Si₃GeC₄ in Cm; PET-MAD-S 1.6+D3(BJ) (machine-learned potential); mixing enthalpy with respect to P63mc SiC and P63mc GeC 8.699 meV atom⁻¹
Si2GeC3 in Cm; GFN1-xTB (tight binding) (remark: doubtful: it includes the strain energy of another functional's geometry); mixing enthalpy with respect to P63mc SiC and P63mc GeC -74.75 meV atom⁻¹